With RPBE//rev-vdW-DF2, we obtain for the dissociation of SiCl2OCH(CH2N(CH3)2)(CH3)* into SiClOCH(CH2N(CH3)2)(CH3)* and Cl* on Si-terminated NiSi2(111) (remark: not checked against measurements) a reaction energy (each species adsorbed separately) of 0.26 eV.
With PBE0-D3(BJ), we obtain for the gas-phase reaction PMe2(iPr) → PMe2 + iPr a P-C distance to the leaving ligand in the reactant of 1.859 Å, a total Wiberg-Mayer bond order to the leaving ligand of 0.94, a relaxed force constant of the bond that breaks of 265 N/m, a Bader charge on the leaving ligand in the reactant of -0.47 e and an electronic dissociation energy to unrelaxed fragments of 324 kJ/mol.
Calculations on a C atom (bonded to N and 3 C; C-N 1.46 Å, C-C 1.54 to 1.55 Å) of intact adsorbed W(NtBu)2(NMe2)2 on bare α-Al2O3(0001) (coverage 0.73 per nm²) with HSE06 ΔSCF on r2SCAN+rVV10 geometries (remark: its lab check passed, but had no case like this) yield a core-level C 1s binding energy (from the vacuum level of the adsorbate-free surface, calibrated to one measured line) of 292.41 eV.
With HISS, we obtain for a C dangling bond (backed by three Si) near the interface of SiO2 on the polar faces of 4H-SiC (model 2) (0.8 Å into the 4H-SiC from interface 2, the C face, (000-1), of 4H-SiC against SiO2, total charge 0, reaction: C• + H2 → C-H + H) (remark: one path at one site in one model; the same calculation in HSE06 missed its lab check) an energy of the initial state relative to the neutral dangling bond alone and H2 in the gas of 0.12 eV, an energy of the transition state relative to the neutral dangling bond alone and H2 in the gas of 0.61 eV, an energy of the final state relative to the neutral dangling bond alone and H2 in the gas of 0.08 eV and a reaction energy from separated reactants to separated products of 0.01 eV.
With harmonic transition-state theory on rev-vdW-DF2, we obtain for the reaction HfCl* + H* → Hf* + HCl* on Si-terminated HfSi(210) (axes b < c < a) (remark: this method missed its lab check on barriers; freeing the products takes more than this barrier; no saddle, and the path may rise further; a reactant or product has no intact minimum) a log10 of the forward rate constant in s⁻¹ (200 °C, per site at unit coverages) of -13.2, a log10 of the forward rate constant in s⁻¹ (300 °C, per site at unit coverages) of -8.4 and a log10 of the forward rate constant in s⁻¹ (400 °C, per site at unit coverages) of -5.0.
Calculations on oxidative attack of HO2⁻ on the Ge–H bond of the germanium model cluster GeH(GeH3)2-H in water (etchant conc. 1 M, single-step oxidation, 2 added explicit H₂O) with ωB97M-V/C-PCM//B3LYP-D4 (remark: this method missed its lab check; the change with temperature is unreliable; B3LYP-D4 and ωB97M-V disagree, so the saddle may be misplaced; probably too high, as this functional overestimates saddles with a long O-O bond; ωB97M-V's barriers for Ge and SiGe are far above those from measured etch rates) yield a log10 of the Eyring rate per bond in s⁻¹ (80 °C, 1 mol/L of etchant) of -10.2.
With HSE06, we obtain for the Ge–vacancy pair (Ge_Si–Va_Si) in Si (total magnetic moment 0 μB for q = +2 and 1 μB for q = +1) (remark: such values missed their lab check) a relaxation energy (charge +2, from the geometry of charge +1) of 0.16 eV, a Huang Rhys factor (charge +2, from the geometry of charge +1) of 15, an effective phonon energy (charge +2, along the +2/+1 configuration coordinate) of 11 meV, a relaxation energy (charge +1, from the geometry of charge +2) of 0.11 eV, a Huang Rhys factor (charge +1, from the geometry of charge +2) of 12 and an effective phonon energy (charge +1, along the +2/+1 configuration coordinate) of 9 meV.
With LAK on r2SCAN geometries, we obtain for P6_3mc ZnO with a substitutional Ti_Zn concentration of 8.8×10²⁰ cm⁻³ (2.08% of Zn sites) (periodic dopants in the neutral charge state, lattice vectors of the r2SCAN-relaxed undoped host, spin-orbit effects omitted) (remark: the same calculation in HSE06 missed its lab check; the Fermi level is uncertain) a Fermi level above the valence band edge of 2.852 eV and a rise of the absorption edge of 1.568 eV.